First-principles data

Task: estimate the r2SCAN result for a (100)-oriented surface of USbSe (space group P4/nmm, No. 129) (4.1 Å thick) (remark: doubtful: so small a gap may close between the k-points).
Answer: calculated energy band gap 0.06 eV

Task: estimate the HSE06 result for the (010) surface of Ba2IrPdIn4 (space group Amm2) (9.0 Å film).
Answer: calculated energy band gap 0.00 eV

Q: What does PBEsol give for V4Fe3CoPt2Ni6 (space group C2, No. 5)?
A: The calculated energy band gap is 0.00 eV.

Q: What does HSE06 give for a (010)-oriented surface of Ga3Al2P4Sb (space group Cm, No. 8) (5.9 Å thick)?
A: The calculated energy band gap is 0.95 eV.